Within PBEsol ΔSCF on r2SCAN geometries, a vacancy of C next to interstitial H in 4H-SiC [P63mc] (4H polytype, charge +1, on the C site with 4 Si at 1.89 Å, atom: Si with 1 H at 1.73 Å and 3 C at 1.84 to 1.88 Å, 1.7 Å from the defect) (remark: such values missed their lab check; the frozen core may make Si's shifts 10 to 20% too large) is found to have a silicon 2p core-electron binding energy minus its value at the same site in the defect-free lattice of 0.85 eV and a Si 2p XPS chemical shift vs. the mean of all silicon sites in the defect-free crystal of 0.87 eV.

Within r2SCAN+rVV10, a free-standing (110)-cut slab of CaF₂-type CeO2 (Fm-3m) containing 8 cation planes (in-plane lattice: relaxed, reference area: as cut, surfaces: bare) (remark: not checked against measurements) is found to have an average bond length in cation layer 1 from the surface (averaged over both surfaces) of 2.268 angstrom, an average bond length in cation layer 2 from the surface (averaged over both surfaces) of 2.347 angstrom, an average bond length in cation layer 3 from the surface (averaged over both surfaces) of 2.343 angstrom and an average bond length in cation layer 4 from the surface (averaged over both surfaces) of 2.345 angstrom.

regular In–O bond near the interface between amorphous InGaZnO4 and amorphous Al2O3 on top of it (3.3 Å into the amorphous InGaZnO4 from interface 2, total charge 0, reaction: In-O + H2O → In-OH + H-O) was studied in r2SCAN+rVV10 (remark: one path at one site in one model; may include a change elsewhere in the stack; not checked against measurements), where its activation energy of the forward reaction equals 0.57 eV.

An H atom (neighbours Ga at 1.60 Å (which has 3 O), Zn at 1.80 Å (3 O); nearest O at 2.75 and 2.75 Å) at interstitial H (charge -1; as H on metal; nearest metals Ga at 1.6 Å, Zn at 1.8 Å, Ga at 2.9 Å, Ga at 3.2 Å and Zn at 3.2 Å) in amorphous Ga-Zn oxide (Ga:Zn = 2:1) was studied in HSE06 on r2SCAN geometries (remark: such values missed their lab check, which had only other elements; a learned potential made the glass; usually not the lowest form at this charge; includes a lasting rearrangement of the glass), where its ²H quadrupolar coupling constant (C_Q) equals 0.066 MHz and its quadrupolar asymmetry equals 0.50.